Calculated properties

PBE run on CaCd2As2 (P-3m1, trigonal) finished: density = 5.57 g/cm³, energy above competing phases = -68 meV/atom, cohesive energy = 2.47 eV/atom; vs expt.: density 5.74 g/cm³ (CaAl2Si2 type, X-ray density, X-ray diffraction)
r²SCAN+rVV10 run on Th2Co2I (P6_3/mmc, hexagonal), no spin finished: density = 9.68 g/cm³, cohesive energy = 5.30 eV/atom, states at Fermi level = 0.937 per eV per atom
r2SCAN run on Be3SiO5 (Cmc21) finished: density = 2.77 g/cm³, energy above competing phases = 35 meV/atom, cohesive energy = 6.33 eV/atom
r²SCAN+U run on Ag2AlCrO4 (P-3m1, trigonal) finished: density = 6.49 g/cm³, energy above competing phases = 7 meV/atom
r2SCAN run on B2 NdZn finished: density = 7.05 g/cm³, energy above competing phases = -17 meV/atom, states at Fermi level = 1.04 per eV per atom
r²SCAN+rVV10 run on Nb4SiTe4 (Pbam) finished: density = 6.39 g/cm³, energy above competing phases = -98 meV/atom, cohesive energy = 5.37 eV/atom, states at Fermi level = 0.13 per eV per atom
r2SCAN run on Heusler ScPd2Pb finished: density = 10.56 g/cm³, energy above competing phases = -7 meV/atom, cohesive energy = 4.46 eV/atom, states at Fermi level = 0.44 per eV per atom
r²SCAN+U run on Mn2F5 (P2_1, monoclinic) finished: density = 3.92 g/cm³, energy above competing phases = -1 meV/atom; vs expt.: Mn2F5 (phase not stated): density 3.93 g/cm³ (powder, X-ray density from the cell, X-ray diffraction)
PBE+U run on Fe3VO6 (R-3, rhombohedral) finished: density = 5.00 g/cm³
r²SCAN+rVV10 run on CrAt3 (P6_3/mcm, hexagonal) finished: density = 7.45 g/cm³, energy above competing phases = 30 meV/atom
r2SCAN run on Cu3MgScS4 (P-43m, cubic) finished: density = 3.73 g/cm³, energy above competing phases = 118 meV/atom, cohesive energy = 4.24 eV/atom
r²SCAN+rVV10 run on CuCl2·2H2O (C2/m, monoclinic) finished: density = 2.65 g/cm³, energy above competing phases = 3 meV/atom, cohesive energy = 3.40 eV/atom; vs expt.: CuCl2(H2O)2 (Pmna): density 2540 kg/m³ (298 K)
r2SCAN run on BaPd2Zn3 (Cmcm) finished: density = 7.57 g/cm³, energy above competing phases = 18 meV/atom, cohesive energy = 2.95 eV/atom, states at Fermi level = 0.32 per eV per atom
r2SCAN run on CaReO3 (Cmcm) finished: density = 6.60 g/cm³, cohesive energy = 5.99 eV/atom
r²SCAN+rVV10 run on RbPb2Cl5 (I4/mcm, tetragonal) finished: density = 5.06 g/cm³, cohesive energy = 3.39 eV/atom; vs expt.: RbPb2Cl5 (monoclinic, P21/c): density 5.041 g/cm³
r2SCAN run on Ca2Fe3O8 (P-1, triclinic) finished: density = 4.15 g/cm³, energy above competing phases = 4 meV/atom, cohesive energy = 5.22 eV/atom
r2SCAN run on CsP2O4N (Pmn2_1, orthorhombic) finished: density = 3.23 g/cm³, energy above competing phases = 4 meV/atom, cohesive energy = 4.96 eV/atom
r²SCAN+U run on AcBi2NiReO9 (Pna2_1, orthorhombic) finished: density = 8.81 g/cm³, energy above competing phases = 20 meV/atom
r2SCAN run on LiTiCo2H6 (Fm-3m, cubic) finished: density = 4.54 g/cm³, cohesive energy = 3.18 eV/atom, states at Fermi level = 0.26 per eV per atom
r2SCAN run on defect chalcopyrite ZnGa2Se4 (I-4) finished: density = 5.10 g/cm³, energy above competing phases = -26 meV/atom, cohesive energy = 3.24 eV/atom; vs expt.: density 5.21 g/cm³ (defect chalcopyrite, structure type marked uncertain)
vdW-DF-cx run on LiSmS2 (R-3m) finished: density = 4.42 g/cm³, energy above competing phases = 9 meV/atom
r²SCAN+rVV10 run on Bi8B27O36F9 (P1, triclinic), no spin finished: density = 4.25 g/cm³, cohesive energy = 6.10 eV/atom
r2SCAN run on K2S2O7 (Imm2, orthorhombic) finished: density = 2.36 g/cm³, cohesive energy = 4.22 eV/atom; vs expt.: K2S2O7 (monoclinic, C2/c): density 2.512 g/cm³
PBEsol run on Ag2RuO2(AsO4) (P-1) finished: density = 6.25 g/cm³